Computed values

According to GGA-PBEsol, Ca2HfMnBi4 [P-4m2] (+1.5% biaxial strain in the (001) plane) has an electronic DOS in a window of about ±0.2 eV centered on the Fermi energy of 0.518 states/eV per atom, a spin polarisation near the Fermi level of -54.57 %, a largest atomic spin magnetic moment of 3.442 Bohr magnetons, an elastic strain energy of 3.198 meV/atom and a mean in-plane stress (negative in compression) of 1.224 GPa.
At the GGA-PBEsol level, rhombohedral BFO (BiFeO$_3$) [R3m, rhombohedral] (under 4 GPa pressure) shows an electronic DOS in a window of about ±0.2 eV centered on the Fermi energy of 0.578 states/eV per atom, a spin polarisation near the Fermi level of -65.87 % and a largest atomic spin magnetic moment of 2.371 Bohr magnetons. Measurements on BiFeO3 (perovskite, R3c) at ambient pressure find an ordered moment of 3.7 μB (for Fe, neutron diffraction).
At the GGA-PBEsol level, an atomically thin sheet of Ta$_4$SeTe (uniaxial ΔL/L$_0$ = +2.25% along the in-plane direction orthogonal to a shortest lattice vector) shows an electronic DOS in a window of about ±0.2 eV centered on the Fermi energy of 0.743 states/eV per atom.
At the GFN1-xTB (tight binding) level, NbWSSe3 [P3m1] (-3% biaxial strain in the (0001) plane, other dimensions held) shows an electronic DOS in a window of about ±0.2 eV centered on the Fermi energy of 0.815 states/eV per atom, an elastic strain energy of 15.64 meV/atom and a mean in-plane stress (negative in compression) of -4.788 GPa.
At the LDA+SOC level, Lu2Zr3Al3 [Amm2] shows an electronic DOS in a window of about ±0.2 eV centered on the Fermi energy of 0.838 states/eV per atom.
At the GGA-PBE level, K2HgSnI6 [P4/mmm] shows an electronic DOS in a window of about ±0.2 eV centered on the Fermi energy of 0.149 states/eV per atom.
According to DFT-LDA, orthorhombic PdRuFe$_2$ [Pmmm, orthorhombic] has an electronic DOS in a window of about ±0.2 eV centered on the Fermi energy of 1.206 states/eV per atom, a Fermi-surface average of v$_F$ of 2.655 10⁵ m/s, a spin polarisation near the Fermi level of 8.56 % and a largest atomic spin magnetic moment of 1.955 Bohr magnetons.
According to r2SCAN+SOC, ThBi2 [P4/nmm] (at 1 GPa) (remark: doubtful) has an electronic DOS in a window of about ±0.2 eV centered on the Fermi energy of 0.401 states/eV per atom.
According to GGA-PBEsol, orthorhombic Al$_4$WTi [Amm2, orthorhombic] has an electronic DOS in a window of about ±0.2 eV centered on the Fermi energy of 0.606 states/eV per atom.
According to LDA (VWN), orthorhombic ZnEuSi [Immm, orthorhombic] has an electronic DOS in a window of about ±0.2 eV centered on the Fermi energy of 1.311 states/eV per atom, a spin polarisation near the Fermi level of 84.76 % and a largest atomic spin magnetic moment of 6.647 Bohr magnetons.
At the LAK level, tetragonal FeNiRbAs$_2$ [I-4m2, tetragonal] (in the KNiFeAs$_2$ lattice) shows an electronic DOS in a window of about ±0.2 eV centered on the Fermi energy of 0.398 states/eV per atom.
At the PBE+D4 level, Cs2NaAgF6 [Fm-3m] shows an electronic DOS in a window of about ±0.2 eV centered on the Fermi energy of 0.949 states/eV per atom.
According to GGA-PBEsol, NiCu [P-6m2] (-3% biaxial strain in the (0001) plane) (remark: doubtful) has an electronic DOS in a window of about ±0.2 eV centered on the Fermi energy of 1.163 states/eV per atom, an elastic strain energy of 28.56 meV/atom and a mean in-plane stress (negative in compression) of -14.83 GPa.
At the GGA-PBEsol level, rhombohedral MoNb$_2$Zr$_2$C$_5$ [R-3m, rhombohedral] shows an electronic DOS in a window of about ±0.2 eV centered on the Fermi energy of 0.329 states/eV per atom.
At the DFT-LDA level, rhombohedral NiLiOS [R3m, rhombohedral] (under 8 GPa pressure) shows an electronic DOS in a window of about ±0.2 eV centered on the Fermi energy of 0.521 states/eV per atom and a Fermi-surface average of v$_F$ of 2.963 10⁵ m/s.
At the RPBE level, cubic Zn$_2$Zr [Fd-3m, cubic] (in the ZrFe$_2$ lattice) shows an electronic DOS in a window of about ±0.2 eV centered on the Fermi energy of 1.110 states/eV per atom.
According to GGA-PBEsol, monoclinic Nb$_2$Ta$_2$CN$_3$ [C2/m, monoclinic] has an electronic DOS in a window of about ±0.2 eV centered on the Fermi energy of 0.307 states/eV per atom.
At the r²SCAN level, cubic ZnAu$_3$ [Pm-3m, cubic] shows an electronic DOS in a window of about ±0.2 eV centered on the Fermi energy of 0.302 states/eV per atom and a Fermi-surface average of v$_F$ of 10.65 10⁵ m/s.
At the r2SCAN+rVV10 level, monoclinic Pd$_4$GeSi$_3$ [Pm, monoclinic] shows an electronic DOS in a window of about ±0.2 eV centered on the Fermi energy of 0.261 states/eV per atom.
According to GGA-PBE, LiPd2Sn [Fm-3m] has an electronic DOS in a window of about ±0.2 eV centered on the Fermi energy of 0.412 states/eV per atom, a Fermi-surface average of v$_F$ of 8.450 10⁵ m/s, a G$_{VRH}$ of 22.94 GPa, a Young's modulus (Voigt–Reuss–Hill average) of 64.26 GPa, a c$_{11}$ of 114.6 GPa and a c$_{12}$ of 104.6 GPa.
At the GGA-PBE level, orthorhombic Al$_4$Ni$_2$CoCu [Pmmm, orthorhombic] (uniaxial [010] strain of +2%, laterally clamped) shows an electronic DOS in a window of about ±0.2 eV centered on the Fermi energy of 0.472 states/eV per atom.
According to GGA-PBEsol, D022 niobium trialuminide (+0.75% (001) biaxial strain) has an electronic DOS in a window of about ±0.2 eV centered on the Fermi energy of 0.136 states/eV per atom, an elastic strain energy of 1.764 meV/atom and a mean in-plane stress (negative in compression) of 2.467 GPa.
According to r2SCAN+rVV10, hexagonal Ga$_2$CoZr$_6$ [P-62m, hexagonal] has an electronic DOS in a window of about ±0.2 eV centered on the Fermi energy of 1.106 states/eV per atom.
At the DFT-LDA level, Sn3Ge4C [P3m1] (remark: doubtful) shows an electronic DOS in a window of about ±0.2 eV centered on the Fermi energy of 0.085 states/eV per atom.